Calculations on WSeTe (Cmc21, No. 36) with PET-OMAD-S (machine-learned potential) (remark: doubtful: it includes the strain energy of another functional's geometry) yield an energy relative to the Pnnm order of 16.47 meV/atom.